Cd2Zn2Se2TeS [P3m1], 1 + 1 superlattice / PBEsol / computed bandgap energy 0.4 eV
BiSbSeTe2, sheet, two layers, parallel, Te over Sb / r2SCAN+rVV10 (remark: doubtful) / E$_{vac}$ − E$_{CBM}$ 4.4 eV